SrMg<sub>6</sub>Ga<sub>2</sub> intermetallic (#123) / HSE06 / calculated band gap E<sub>g</sub> 0.00 eV
Zn<sub>3</sub>SeTe<sub>2</sub> (#186) / SOGGA / calculated band gap E<sub>g</sub> 0.58 eV
ordered Rb<sub>0.5</sub>Na<sub>0.5</sub>Br (#166) / HSE06 / CBM effective mass 0.36 m_e
rock-salt zirconium carbide (#225), (110)-plane biaxial strain: +1.5% / LDA (remark: without LO-TO splitting) / highest Γ-point phonon frequency 454 cm-1; vs lab value: unstrained ZrC (Fm-3m): zone-centre TO phonon = 13 THz (zone-centre optical mode, TO and LO not distinguished)
silver indium bismuth sulfide (AgIn<sub>2</sub>BiS<sub>2</sub>) (#119) / HSE06 / electronic density of states near the Fermi level (within about 0.2 eV) 0.093 states/eV per atom
SiSSe (Ima2), at 8 GPa / HSE06+D3 / volume per atom 20.3 Å^3/atom
TaCoRh intermetallic (#12), (001)-plane biaxial strain: -0.5% / r2SCAN / unit-cell edge length a 8.178 Å / unit-cell edge length b 3.844 Å / c-axis length 5.360 Å / theoretical density 13.88 g/cm3 / mean nearest-neighbor separation 2.566 Å / minimum first-shell distance around Rh 2.625 Å
Ca2BiTaO6 (R-3) / r2SCAN / unit-cell edge length a 5.866 Å / c-axis length 14.16 Å / theoretical density 6.684 g/cm3 / mean nearest-neighbor separation 2.093 Å